wurtzite GaN with oxygen substituted on 12.5% of anion sites and a compensating cation-vacancy concentration of 4.17% of cation sites (stress-free, Ga46N42O6 cell, single domain) was studied in DFT-LDA (remark: not checked against measurements), where its elastic constant C11 equals 326 GPa, its elastic constant C12 equals 125 GPa, its elastic constant C13 equals 92 GPa, its elastic constant C33 equals 367 GPa and its elastic constant C44 equals 87 GPa.
polar orthorhombic (Pca21) HfO2 with C on 3.12% of the cation sites (stress-free, one quasi-random Hf31CO64 cell, single domain, axis 1 the long one and 3 along the polarization as counted from fluorite) was studied in r2SCAN meta-GGA (remark: not checked against measurements), where its elastic constant C11 equals 365 GPa, its elastic constant C22 equals 392 GPa, its elastic constant C33 equals 398 GPa, its elastic constant C23 equals 129 GPa, its elastic constant C13 equals 109 GPa and its elastic constant C12 equals 136 GPa.
Within r²SCAN+rVV10, wurtzite GaN with 8.33% Mg and 8.33% Hf on the cation sublattice ((0001) film at -2% biaxial strain, one quasi-random Ga40Mg4Hf4N48 cell, single domain) (remark: not checked against measurements) is found to have an elastic constant C11 of 351 GPa, an elastic constant C12 of 161 GPa, an elastic constant C13 of 116 GPa, an elastic constant C33 of 365 GPa and an elastic constant C44 of 79 GPa.
wurtzite GaN with 8.33% Ca and 8.33% Ti on the cation sublattice (stress-free, one quasi-random Ga40Ca4Ti4N48 cell, single domain) was studied in DFT (PBEsol) (remark: not checked against measurements), where its elastic constant C11 equals 288 GPa, its elastic constant C12 equals 127 GPa, its elastic constant C13 equals 102 GPa, its elastic constant C33 equals 288 GPa and its elastic constant C44 equals 76 GPa.
wurtzite GaN with 12.5% Sr and 12.5% Sn on the cation sublattice (stress-free, one quasi-random Ga36Sr6Sn6N48 cell, single domain) was studied in r²SCAN+rVV10 (remark: not checked against measurements; the gap is narrow, which makes responses unsure), where its elastic constant C11 equals 261 GPa, its elastic constant C12 equals 118 GPa, its elastic constant C13 equals 96 GPa, its elastic constant C33 equals 278 GPa and its elastic constant C44 equals 68 GPa.
wurtzite AlN with 8.33% B and 8.33% Y on the cation sublattice (stress-free, one quasi-random Al40B4Y4N48 cell, single domain) was studied in r2SCAN meta-GGA (remark: not checked against measurements), where its elastic constant C11 equals 334 GPa, its elastic constant C12 equals 128 GPa, its elastic constant C13 equals 118 GPa, its elastic constant C33 equals 326 GPa and its elastic constant C44 equals 103 GPa.
Within r²SCAN+rVV10, indium-doped HfO2 in the polar Pca2_1 phase, In on 6.25% of cation sites with compensating V_O on 1.56% of O sites ((001) film at 0% biaxial strain, one quasi-random Hf30In2O63 cell, single domain, axis 1 the long one and 3 along the polarization as counted from fluorite) (remark: not checked against measurements) is found to have an elastic constant C11 of 393 GPa, an elastic constant C22 of 405 GPa, an elastic constant C33 of 406 GPa, an elastic constant C23 of 136 GPa, an elastic constant C13 of 121 GPa and an elastic constant C12 of 156 GPa.
wurtzite Al0.83Sc0.17N containing 12.5 at.% indium relative to total cations (stress-free, one quasi-random Al34Sc8In6N48 cell, single domain) was studied in HSE06 hybrid DFT (remark: not checked against measurements), where its elastic constant C11 equals 327 GPa, its elastic constant C12 equals 140 GPa, its elastic constant C13 equals 121 GPa, its elastic constant C33 equals 280 GPa and its elastic constant C44 equals 98 GPa.
Within DFT (PBEsol), polar orthorhombic (Pca21) HfO2 with Gd on 6.25% of the cation sites, Sc on 6.25% of the cation sites and compensating vacancies on 3.12% of the O sites (stress-free, one quasi-random Hf28Gd2Sc2O62 cell, single domain, axis 1 the long one and 3 along the polarization as counted from fluorite) (remark: not checked against measurements) is found to have an elastic constant C11 of 358 GPa, an elastic constant C22 of 366 GPa, an elastic constant C33 of 374 GPa, an elastic constant C23 of 128 GPa, an elastic constant C13 of 119 GPa and an elastic constant C12 of 144 GPa.
w-Zn0.67Mg0.33O containing uncompensated V_O at 6.25% of the O sites (stress-free, one quasi-random Zn32Mg16O45 cell, single domain) was studied in DFT-LDA (remark: not checked against measurements), where its elastic constant C11 equals 203 GPa, its elastic constant C12 equals 114 GPa, its elastic constant C13 equals 101 GPa, its elastic constant C33 equals 186 GPa and its elastic constant C44 equals 45 GPa.
w-AlN:(Zn,O) with Zn substituting 2.08% of cations and O substituting 2.08% of anions (stress-free, one quasi-random Al47ZnN47O cell, single domain) was studied in DFT-LDA (remark: not checked against measurements), where its elastic constant C11 equals 390 GPa, its elastic constant C12 equals 142 GPa, its elastic constant C13 equals 112 GPa, its elastic constant C33 equals 368 GPa and its elastic constant C44 equals 113 GPa.
Within DFT (PBEsol), wurtzite GaN with Ca on 12.5% of the cation sites and Zr on 12.5% of the cation sites (stress-free, one quasi-random Ga36Ca6Zr6N48 cell, single domain) (remark: not checked against measurements) is found to have an elastic constant C11 of 254 GPa, an elastic constant C12 of 125 GPa, an elastic constant C13 of 106 GPa, an elastic constant C33 of 231 GPa and an elastic constant C44 of 68 GPa.
Within r2SCAN meta-GGA, wurtzite AlN with Sc on 16.7% of the cation sites ((0001) film at +3% biaxial strain, one quasi-random Al40Sc8N48 cell, single domain) (remark: not checked against measurements) is found to have an elastic constant C11 of 312 GPa, an elastic constant C12 of 112 GPa, an elastic constant C13 of 117 GPa, an elastic constant C33 of 208 GPa and an elastic constant C44 of 126 GPa.
erbium-doped ZrO2 in the polar Pca2_1 phase, Er on 18.8% of cation sites with compensating V_O on 4.69% of O sites (stress-free, one quasi-random Zr26Er6O61 cell, single domain, axis 1 the long one and 3 along the polarization as counted from fluorite) was studied in r2SCAN meta-GGA (remark: not checked against measurements; the polar phase is strongly distorted; a more distorted form of the stress-free polar phase is lower), where its elastic constant C11 equals 299 GPa, its elastic constant C22 equals 374 GPa, its elastic constant C33 equals 379 GPa, its elastic constant C23 equals 127 GPa, its elastic constant C13 equals 96 GPa and its elastic constant C12 equals 119 GPa.
wurtzite AlN with Zn on 25% of the cation sites and Ta on 12.5% of the cation sites (stress-free, one quasi-random Al30Zn12Ta6N48 cell, single domain) was studied in DFT-LDA (remark: not checked against measurements), where its elastic constant C11 equals 314 GPa, its elastic constant C12 equals 140 GPa, its elastic constant C13 equals 119 GPa, its elastic constant C33 equals 273 GPa and its elastic constant C44 equals 85 GPa.
wurtzite GaN containing 33.3 at.% indium relative to total cations ((0001) film at -3% biaxial strain, one quasi-random Ga32In16N48 cell, single domain) was studied in DFT-LDA (remark: not checked against measurements), where its elastic constant C11 equals 343 GPa, its elastic constant C12 equals 167 GPa, its elastic constant C13 equals 117 GPa, its elastic constant C33 equals 398 GPa and its elastic constant C44 equals 70 GPa.